compound, case, method, remark, result
otherwise clean GaN(10-10), "reaction H2(g) + Cl* → H* + HCl(g) (exchange with a surface group; the molecule's H atom bonds to the surface group's Cl atom, and the rest of the molecule stays on the surface) at a surface Ga atom, a neighbouring N bears H, 1.32 nm² cell", HSE06-D3(BJ)//r2SCAN+rVV10, not checked against measurements, reactant adsorption energy (negative if bound) -0.21 eV; E(separated products) − E(separated reactants) 1.23 eV
hydroxylated (001) face of anatase-phase TiO₂ bearing 4.7 terminal OH groups per square nanometer, "surface Ti atom (bonded to 5 O, and to O of the adsorbate; 1.5 Å below the adsorbate-free surface's top heavy atom) beside intact adsorbed BuPO3H2, areal coverage of 0.78 per square nanometer", PBEsol ΔSCF on r2SCAN+rVV10 geometries, "its lab check passed, but had no case like this; the real surface's full reconstruction is left out; less sure for a transition metal in a compound", Ti 2p3/2 core-level shift with respect to the substrate line 0.14 eV
an extra Y atom in amorphous Si2N2O, "charge +1, Fermi level at mid-gap, mean over cells' lowest sites", PBEsol on r2SCAN geometries, not checked against measurements; a learned potential made the glass; the guest binds to a flaw of the glass in some cells; the glass settled further in some cells, E_sol vs. bulk Y -2.57 eV; incorporation energy relative to an isolated Y atom -7.19 eV
pristine monoclinic HfO₂(001), "C atom (bonded to H, 2 C and Ru; one of 8 alike) of intact adsorbed RuCp2, areal coverage of 0.95 per square nanometer", r2SCAN ΔSCF on r2SCAN+rVV10 geometries, "not checked against measurements; the surface is metastable, as it has a lower form; a bond of the surface opens", "core-level C 1s binding-energy shift (relative to C bonded to H, 2 C and Ru in gaseous RuCp2) 0.59 eV; initial-state part of the C 1s shift (relative to C bonded to H, 2 C and Ru in gaseous RuCp2) 1.48 eV; final-state (screening) part of the C 1s shift (relative to C bonded to H, 2 C and Ru in gaseous RuCp2) -0.89 eV"